Computed values

CaCu5-type YFe5 was studied in r2SCAN + spin-orbit coupling, where its spin-only magnetisation equals 1.59 T. When NaMnCl3 (R-3) is measured, the Néel temperature is 8 K (ilmenite type, optical magnon sidebands) and the Curie-Weiss temperature is 1 K (trigonal). NaMnCl3 (space group R-3) was studied in r2SCAN+U, where its Neel temperature equals 9.2 K, its molecular-field ordering temperature equals 16 K, its Curie–Weiss θ equals 14 K, its magnon bandwidth equals 3.3 meV, its spin-wave velocity vsw (maximum) equals 0.19 km s⁻¹ and its slowest spin-wave velocity vsw equals 0.14 km s⁻¹. Within DFT-r2SCAN, Ag3ScSb3Se8 (space group R-3m, No. 166) is found to have a Sc-site Vzz of 0.22 ×10²¹ V/m², a (Vxx − Vyy)/Vzz at the Sc site of 0.00, an abs(CQ) for Sc of 1.19 MHz, a maximum scandium nuclear quadrupole resonance (NQR) frequency of 0.255 MHz, a Sb-site Vzz of 2.79 ×10²¹ V/m² and a (Vxx − Vyy)/Vzz at the Sb site of 0.24. Within r2SCAN+U, Zn2Mn(PO4)2 (space group P21/c, No. 14) is found to have an E above hull of 0.0 meV/atom and a density of 3.79 g/cc. Within r2SCAN+rVV10, La4RhTe3 (space group P2/c, No. 13) is found to have an on-site magnetic moment m_Rh of -0.06 μ_B. Within r2SCAN+rVV10, Rb2Pa2UTe6 (space group C2/m, No. 12) is found to have an E_f of -1.1 eV/atom. Within DFT-r2SCAN, SrMg3In9 (space group C2/m, No. 12) is found to have a reflectivity at 450 nm of 82 %, a reflectivity at 550 nm of 80 %, a reflectivity at 633 nm of 78 % and a reflectivity at 650 nm of 78 %. Within DFT-r2SCAN, the Mössbauer hyperfine parameters of 151Eu in Ca3EuPt2Si6 (space group P6/mmm, No. 191) is found to have an isomeric shift of Eu referred to EuF3 of -7.8 mm/s, a Eu quadrupole coupling constant of 0.20 mm/s, a Eu-site Vzz of 0.163 ×10²¹ V/m² and a (Vxx − Vyy)/Vzz at the Eu site of 0.00. Tl4Tb3YS8 (space group R-3m, No. 166) was studied in DFT-HSE06 (remark: 4f levels left out), where its computed band gap equals 2.1 eV. Ca2IrH5 (space group I4mm, No. 107) was studied in r2SCAN shifted to the HSE06 gap, where its computed absorption onset energy minus bandgap equals 0.00 eV, its direct optical absorption onset E_onset at 10 μm⁻¹ equals 2.14 eV, its α_direct at λ = 589 nm equals 9.5 per μm and its theoretical maximum power conversion efficiency of a 0.5 μm thick solar cell from direct absorption equals 30.2 %. Ag3InAl (space group P21/c, No. 14) was studied in DFT-r2SCAN, where its E_f equals 0.0 eV/atom. CrCoRuGa (space group F-43m, No. 216) was studied in DFT-r2SCAN, where its solar absorptance αs (opaque) equals 41 %, its light transmittance τv of a 10 nm layer equals 13 % and its absorptive part ε2 of the interband dielectric function averaged from 800 to 2500 nm equals 41. Within DFT-r2SCAN, SrCa2GeN (space group P4/mmm, No. 123) is found to have a CIELAB lightness L* of 49, an a* coordinate in CIELAB color space of 0.00, a b* value of -15 and a CIELAB chroma C* of 15. MgIn4Ga (space group Pmmm, No. 47) was studied in DFT-r2SCAN, where its ε2 at 0.5 eV excluding the intraband (Drude) term equals 124, its ε2 at 0.75 eV excluding the intraband (Drude) term equals 110, its ε2 at 1 eV excluding the intraband (Drude) term equals 74, its ε2 at 1.25 eV excluding the intraband (Drude) term equals 54, its ε2 at 1.5 eV excluding the intraband (Drude) term equals 44 and its ε2 at 2 eV excluding the intraband (Drude) term equals 19. Within r2SCAN+U, TiGeMoO6 (space group P-31c) is found to have an average net Bader charge per Ti atom of 2.40 e, an average net Bader charge per Ge atom of 2.54 e, an average net Bader charge per Mo atom of 2.46 e and an average net Bader charge per O atom of -1.23 e. Within DFT-r2SCAN, K2NaPu3O12 (space group R-3m, No. 166) is found to have an E_f of -2.3 eV/atom.